crystal; symmetry; system; functional; remark; smallest-magnitude principal value of the ⁹⁹Tc hyperfine tensor [MHz]; intermediate-magnitude principal value of the ⁹⁹Tc hyperfine tensor [MHz]; largest-magnitude principal value of the ⁹⁹Tc hyperfine tensor [MHz]; core spin-polarization term in the contact hyperfine coupling of technetium-99 [MHz]
bixbyite In2O3; Ia-3; Tc_In, charge +1, spin 3/2, on the In site with 6 O at a mean 2.18 Å, about S6 symmetry, nucleus: Tc with 6 O at 2.04 Å, part of the defect and with the most spin; HSE06; "transition-metal guests' couplings missed their lab check; the orbital term is left out, and may be large"; -296; -320; -320; -79.9